(001)-oriented tetragonal P4mm PbTiO3 sandwiched between SrO-terminated SrRuO3(001) (bottom) and Au(001) (top), with the electrodes shorted, TiO2-ended film 17 cation planes thick, cubic perovskite SrRuO3 and fcc Au in-plane matched to the film, abrupt single-domain, down-polarized state reached by spontaneous switching from up by r2SCAN+rVV10 (remark: not checked against measurements; the top electrode is strained by up to 5.7%; sensitive to the k-mesh; carriers spilled into the film in r2SCAN+rVV10, so barriers and fields reflect a pinned band edge, not the interface) -> out-of-plane electric field in the film (negative if it opposes the polarization) -3.8 MV/cm
a shorted capacitor of polar (Pca21) HfO2 (111) between Ru(0001) electrodes, 6 cation planes thick, hcp Ru strained to fit the film, abrupt single-domain model, polarization counted from cubic fluorite, with 1 O added for each outermost cation at its top interface, polarized toward the top interface by LDA on r2SCAN+rVV10 geometries (remark: not checked against measurements) -> out-of-plane electric field in the film (negative if it opposes the polarization) 5.2 MV/cm
short-circuited Al(110)/Pca2_1-Hf0.5Zr0.5O2(001)/Al(110) heterostructure, monodomain ordered-alloy ferroelectric 8 cation layers thick, fcc Al constrained to its in-plane lattice, abrupt interfaces, polarization with respect to Fm-3m fluorite by LDA on r2SCAN+rVV10 geometries (remark: not checked against measurements; the electrode is strained by up to 6.9%; an electrode reconstructed) -> out-of-plane electric field in the film (negative if it opposes the polarization) 2.4 MV/cm
short-circuited capacitor of wurtzite Al0.67Sc0.33N (0001) between a Mo(110) bottom electrode and a W(110) top electrode, 8 cation planes thick, ordered alloy with zigzag chains of the rarer cation, bcc Mo and bcc W strained to fit the film, abrupt single-domain model, polarized toward the top interface by LDA on r2SCAN+rVV10 geometries (remark: not checked against measurements) -> out-of-plane electric field in the film (negative if it opposes the polarization) 2.1 MV/cm
shorted thin-film capacitor of wurtzite-structured Al0.67Sc0.33N(0001) with Ti-terminated TiN(111) as top and bottom electrodes, 8 cation planes thick, ordered alloy with zigzag chains of the rarer cation, rock-salt TiN strained to fit the film, abrupt single-domain model, with Sc in place of all the outermost cations at its top interface, polarized away from the top interface by RPBE on r2SCAN+rVV10 geometries (remark: not checked against measurements; the electrode is strained by up to 5.6%; carriers spilled into the film in r2SCAN+rVV10, so barriers and fields reflect a pinned band edge, not the interface) -> out-of-plane electric field in the film (negative if it opposes the polarization) 13.1 MV/cm
a shorted capacitor of polar (Pca21) Hf0.5Zr0.5O2 (001) between LaO-ended LaNiO3(001) electrodes, 8 cation planes thick, ordered alloy, cubic perovskite LaNiO3 strained to fit the film, abrupt single-domain model, polarization counted from cubic fluorite by self-consistent HSE06 on r2SCAN+rVV10 geometries (remark: not checked against measurements; the electrode is strained by up to 6.2%; an electrode reconstructed; a hybrid is unreliable in the metal) -> out-of-plane electric field in the film (negative if it opposes the polarization) -4.3 MV/cm
short-circuited Mo(110)/Pca2_1-Hf0.5Zr0.5O2(001)/Mo(110) heterostructure, film: ordered alloy of 8 cation planes, biaxial strain: +2%, electrodes: bcc Mo strained to the film, interfaces: abrupt, single domain, P reference: cubic fluorite by r2SCAN+rVV10 (remark: not checked against measurements) -> out-of-plane electric field in the film (negative if it opposes the polarization) 0.8 MV/cm
shorted capacitor with O-ended RuO2(100) electrodes on both sides of monoclinic (P21/c) HfO2 (001), 8 cation planes thick, clamped to the polar phase's lattice, twofold axis a along the polar phase's long axis, rutile RuO2 strained to fit the film, single domain by LDA on r2SCAN+rVV10 geometries (remark: not checked against measurements; an electrode reconstructed; an interface reacted) -> out-of-plane electric field in the film (magnitude) 0.0 MV/cm